In3Al3As2Sb4 [Cm], uniaxial ε_[001] = +2.25%, ε_⊥ = 0
functional: SevenNet-0 (machine-learned potential)
E_strained − E_unstrained: 3.310 meV atom⁻¹
uniaxial stress σ (positive in tension): 1.500 GPa